DFT results

PBE0-D3(BJ) gives the gas-phase reaction VCl3(SH) → VCl3 + SH a V-S bond length to the leaving ligand in the reactant of 2.183 Å, a total Wiberg-Mayer bond index to the leaving ligand of 1.22, a compliance-based force constant of the bond that breaks of 234 N/m, a Bader fragment charge of the leaving ligand before dissociation of -0.30 e and an electronic bond dissociation energy without fragment relaxation of 250 kJ/mol.